In the lab, CaSiO3 (cubic perovskite, Pm-3m) shows a bulk modulus of 236 GPa (300 K, isothermal, compression). Within r²SCAN, pseudowollastonite (CaSiO3) (space group C2/c) is found to have a pressure coefficient of the band gap dE_g/dP of 34.5 meV/GPa, a calculated band-gap deformation potential dE_g/d ln V of -3.01 eV, a calculated V(∂Eg^dir/∂V) of -3.01 eV and a bulk modulus under hydrostatic loading of 87.4 GPa. Within r²SCAN, Bi2DyO4I (space group #123) (remark: 4f levels left out) is found to have a pressure coefficient of the band gap dE_g/dP of 105 meV/GPa, a calculated band-gap deformation potential dE_g/d ln V of -6.97 eV, a calculated V(∂Eg^dir/∂V) of -7.71 eV and a bulk modulus under hydrostatic loading of 66.7 GPa.